DFT results

RhAl/Zn$_{0.67}$Mg$_{0.33}$O/RhAl stack in short circuit ((0001)-oriented wurtzite film, Rh-terminated (001) electrodes), 8 cation planes thick, ordered alloy with zigzag chains of the rarer cation, CsCl-type RhAl strained to fit the film, abrupt single-domain model, at the interface that the polarization points away from by r2SCAN+rVV10 (remark: not checked against measurements; the electrode is strained by up to 5.8%) -> areal density of Mg(film)–Rh(electrode) contacts 8.6 per nm², minimum d(Mg–Rh) across the interface (film Mg, electrode Rh) 2.89 Å, interatomic distance averaged over Mg(film)···Rh(electrode) contacts 3.14 Å